Computed values

theta-Al2O3 (space group C2/m), interstitial H next to interstitial H, in its lowest form at each charge; r²SCAN (remark: not checked against measurements); lowest principal elastic dipole moment at charge 0 (positive sign: defect expands the lattice) 5.4 eV; intermediate principal elastic dipole component, charge 0 (sign convention: positive = expansive) 6.3 eV; highest principal component of the elastic dipole tensor, P_max (charge state 0, positive for expansion of the host) 10.7 eV
hafnon (HfSiO4), Cu atom occupying a Hf lattice site, in its lowest form at each charge; HSE (remark: not checked against measurements); minimum eigenvalue of the elastic dipole tensor P(q = -3), electron chemical potential at the VBM (positive for a defect that expands the host) 13.4 eV; elastic dipole P_mid (intermediate eigenvalue, positive for outward expansion of the crystal), charge -3, E_F = VBM 13.4 eV; largest principal value of the elastic dipole tensor in charge state -3 with the Fermi level at the VBM (positive for lattice expansion) 21.3 eV